Crystal, Symmetry, Case, Method, Remark, Result
CoGe2, Fm-3m, -, G0W0 from r2SCAN, -, inelastic lifetime τ of 2 eV electrons in the G0W0 approximation 10.5 fs; G0W0 electron inelastic mean free path at 2 eV 6.6 nm; G0W0 electron inelastic mean free path at 5 eV 3.3 nm; quasihole lifetime at 2 eV from one-shot GW 3.0 fs; hole IMFP at 2 eV (G0W0) 1.2 nm
MgAlAsSe, Pmn21, -, r2SCAN+rVV10, -, volume 24 Å3/atom
Ga2AlV3O12, C2/m, -, r2SCAN+U, -, shear modulus G 71 GPa; Young's modulus E 187 GPa
CaZr2O2N2, R-3m, -, DFT-HSE06, -, "frequency of the highest optical mode at Γ calculated with the HSE06 hybrid functional, neglecting LO–TO splitting 780 cm^-1; maximum IR mode intensity calculated with HSE06 4658 km/mol per formula unit; total IR intensity per unit volume (HSE06) 87.62 km/mol per Å³; HSE06 intensity of the strongest IR band as a share of the total IR intensity 52 %; HSE06 frequency of the most intense IR mode 543 cm^-1"
Ga4TeSe3, P3m1, -, r2SCAN+D4, -, magnetic moment 0.0 μB per atom
CdP14Sn, Pnma, -, DFT-r2SCAN, -, formation energy -0.1 eV/atom
Ba3BiN, R-3m, "temperature: 600, bands: hse06, carriers: holes, doping: 19", "AMSET without the carriers' screening of phonons (r2SCAN's bands fitted to HSE06's, with spin-orbit coupling)", -, "μ_h (AMSET, 600 K) 34 cm²/Vs; second-best-axis μ_p at 600 K computed with AMSET 40 cm²/Vs; polar optical phonon (POP) fraction of intrinsic hole scattering at 600 K 99 %; polar optical phonon scattering rate of holes in the pure crystal at 600 K 165.5 per ps; μ_h (p = 10¹⁹ cm⁻³, 600 K, AMSET) 32 cm²/Vs; σ (p = 10¹⁹ cm⁻³, 600 K, AMSET) 51 S/cm"
BeIr2Pt6Si3(111) surface, Cmmm, -, DFT-r2SCAN, -, surface energy σ 2.2 J m⁻²
Zn8Se7S, F-43m, -, DFT-r2SCAN, -, CBM effective mass 0.14 m_0
Al4CuLi4Si3, P-43m, -, "r2SCAN, for the best-conducting or the mean polarisation", above a zero of ε1 at 2.07 eV that is too damped to count, E_pl of the lowest plasmon mode (best-conducting or average polarization) 14.72 eV
luzonite-type As4GaIn3, P-43m, -, r2SCAN+rVV10, -, density 5.56 g/cm3; E_hull (compound itself excluded from the hull) 15 meV/atom; cohesion energy 3.27 eV/atom
Cs2CuTe4V, Pca2_1, -, DFT-r2SCAN, -, B_0 14 GPa
Ba4Ga5Mg5Na5Se20Sr, I-4, -, DFT-r2SCAN, -, electronic dielectric constant 5.03; lowest optical phonon frequency ω_opt(Γ) 37 cm^-1; highest optical phonon frequency for q → 0 including the nonanalytic term 331 cm^-1; mean wavenumber of the polar vibrational modes 102 cm^-1
In2LiPTe2, I-4m2, temperature: 300, DFT-HSE06, -, c-axis κ_l at room temperature obtained by solving the BTE at the HSE06 level 3.47 W/(m·K)
In2Ga2GeSiAs3P, Cm, -, r2SCAN+rVV10, -, shear modulus G 42 GPa; Young's modulus E 105 GPa
SSb2Sc3(10-12) surface, P-3m1, -, r2SCAN+rVV10, -, surface energy σ 0.7 J m⁻²
BeP4Zn, P4_1, -, r2SCANh, without LO-TO splitting, highest-frequency Γ mode without LO–TO splitting 594 cm^-1
AsMoSe2, P3, -, r2SCAN+rVV10, -, volume 23 Å3/atom
KTl3Mn2Sn2Te8, P222, temperature: 300, Boltzmann equation in r2SCAN+rVV10, -, "⟨Γ/ω⟩ (phonon BTE, r2SCAN, 300 K) 6.82 %; wave-like tunneling fraction of the lattice thermal conductivity at room temperature from the Boltzmann transport equation with r2SCAN 26.01 %"
Cu3La3Sb4, I-43d, "temperature: 300, bands: hse06, carriers: electrons, doping: 19", strained cells' stresses (r2SCAN), -, longitudinal modulus M passed to AMSET 145 GPa
NaVMo2Se6, P63/mcm, -, DFT-r2SCAN, -, shear modulus G 23 GPa; Young's modulus E 59 GPa
LaWN3, R3c, -, DFT-r2SCAN, -, volume 13 Å3/atom
Te4Zr5(110) surface, I4/m, -, DFT-r2SCAN, -, surface energy σ 0.5 J m⁻²
Al4Co4MnRu4Sc3, P-43m, "double counting: fixed, bands: r2scan, kelvin: 600", r2SCAN+DMFT at 600 K with a fixed double counting, with mostly assumed scattering, "DMFT power factor in the paramagnetic state at 600 K 0.5 μW/(cm K²); κ_el (DMFT, PM phase, T = 600 K) 23.8 W/(m·K)"